Sc5InN6 [P2/m], neutral N vacancy (site 4 of 4), 24-atom cell by GGA-PBEsol → computed largest gap near EF 0.471 eV, computed electronic gap between occupied and empty levels 0.000 eV
Cd3SSe2 [P-3m1], In substituting for Cd (next to 6 Se), 1 in 12 by PET-OMAD-S (machine-learned potential) → substitution energy -0.17 eV
Sn2SSe(1 0 0) [#31], 6.2 Å thick film by GGA-PBE → computed direct band gap 0.926 eV
copper iron selenide (CuFeSe2) [#156], (11-20) surface, 5.9 Å thick film by GGA-PBEsol → density of states N(E) averaged over approximately EF ± 0.2 eV 0.499 states/eV per atom, spin polarization near the Fermi level 73.95 %, maximum site-projected spin moment 2.549 Bohr magnetons
hcp Cu [P63/mmc], (0001) surface, 10.3 Å film by r²SCAN → density of states N(E) averaged over approximately EF ± 0.2 eV 0.337 states/eV per atom
GeCrTe3 [#148] by PBE+D3(BJ) → formation energy -0.18 eV per atom
gallium aluminum nitride GaAl3N4 [#166], (11-20) surface, 5.8 Å thick film by GGA-PBE → E_vac − E_CBM 4.40 eV
galena (PbS) [Fm-3m], (001) surface, 5.9 Å film by vdW-DF-C09 (remark: doubtful: it includes the strain energy of another functional's geometry) → specific surface energy 0.38 J/m²
Co4Ni2PtCu5 intermetallic [#25] by PET-OMat-S (machine-learned potential) → isotropic shear modulus μ (Hill approximation) 61.84 GPa, Young's modulus (Voigt–Reuss–Hill average) 166.2 GPa, largest normal-mode wavenumber at the simulation cell's Brillouin-zone center 271.0 cm⁻¹, alloy formation enthalpy from the Pmm2 parent compounds Co4Ni3Cu5 and Co4Pt3Cu5 -2.946 meV atom⁻¹, Hill-averaged Poisson ratio 0.344, longitudinal wave velocity of the polycrystalline aggregate 5.043 km/s
Zr3Si3N8 [R3], neutral N vacancy (next to 1 Si), 28-atom cell by GGA-PBEsol → total spin moment per cell 1 Bohr magnetons, maximum site-projected spin moment 0.217 Bohr magnetons
Al3PAs2 [I-4m2], (100) surface, 9.9 Å film by LDA → valence band maximum below the vacuum level 5.59 eV
BaSrTi2O6 [P4/mmm] by RPBE (remark: doubtful: it includes the strain energy of another functional's geometry) → formation energy -2.88 eV per atom
L10 PtZn(1 1 0) [#123], 18.3 Å thick film by revPBE → vacuum work function 4.54 eV
lead chromate (PbCrO4) [#65], (0 1 0) surface, 13.4 Å thick film by GGA-PBEsol → mean nearest-neighbour distance 1.948 Å, extent of the slab's atomic coordinates along the surface normal 12.46 Å, minimum distance between any two atoms 1.828 Å
zinc-blende CdS [F-43m], (110) surface, 8.4 Å film by GGA-PBE → specific surface energy 0.35 J/m²
W2MoS5Se, Br substituting for S (site 4 of 5) in a sheet, 1 in 15 by HSE06@PBE (remark: doubtful) → E_vac − E_CBM 4.03 eV
PbHfS3 [Pnma], (010) surface, 3.8 Å film by HSE → computed energy gap 3.27 eV
silver (Ag) [#225], (0 0 1) surface, 12.4 Å thick film by RPBE+D3 (remark: doubtful: it includes the strain energy of another functional's geometry) → specific surface energy 1.29 J/m² [experiment: Ag (Fm-3m): mean surface energy 1.14 J/m² (crystal-vapor)]
HgBa2CuO4 [P4/mmm], neutral Hg vacancy, 32-atom cell, from the pure elements by GGA-PBEsol → E_f 1.50 eV
Pt4Se4TeS3 [P3m1] by PBE+D3(BJ) → formation energy -0.39 eV per atom
Li8S3O [#221] by PET-OMat-S+D3(BJ) (machine-learned potential) (remark: doubtful: the cell and its end members may not have kept one structure) → alloy formation enthalpy from the Fm-3m parent compounds Li2O and Li2S 76.53 meV atom⁻¹
Sb4S3Se3 [#10], 2D form, 3L by PBE+D3(BJ) → mean nearest-neighbour distance 2.724 Å, thickness between the outermost atoms 26.05 Å, average spacing between adjacent layers 9.538 Å
3R-silver indium oxide(11-20), 9.8 Å thick film by GGA-PBEsol → specific surface energy 0.94 J/m²
CoNiCu2Al6 intermetallic [#156] by LDA → density of states N(E) averaged over approximately EF ± 0.2 eV 0.225 states/eV per atom
Pb6TeS2Se3 [#8] by r²SCAN (remark: doubtful) → me* 0.20 m0
BiSb3Se3Te3 [#8] by PBE+D3(BJ) → mean atomic volume 29.5 Å³ per atom
hafnium titanium nitride HfTiN [#31], (1 0 0) surface, 4.7 Å thick film by SevenNet-l3i5 (machine-learned potential) → specific surface energy 1.65 J/m²
Ga2GeSiO7 [#8] by r²SCAN → ρ 4.831 g/cm³, mean nearest-neighbour distance 1.710 Å, a-axis lattice constant 6.455 Å, cell parameter along the b axis 8.028 Å, c 4.931 Å, lattice parameter β (conventional cell) 108.7 deg
LaOI [P4/nmm], sheet, 2 layers by PBE+D3(BJ) → valence band maximum below the vacuum level 6.47 eV
phenacite-type germanium nitride(0001), 6.2 Å thick film by HSE06@PBE → valence band maximum below the vacuum level 7.03 eV
SnGeSi4O12 [#5] by r2SCANh (remark: doubtful: it includes the strain energy of another functional's geometry) → alloy formation enthalpy from the C2 parent compounds GeSi2O6 and SnSi2O6 4.251 meV atom⁻¹
anti-CdI2-type tantalum hemicarbide(10-10), 8.1 Å thick film by GGA-PBEsol → computed energy gap 0.00 eV [experiment: bulk Ta2C (P-3m1): band gap 0 eV (a metal, no gap)]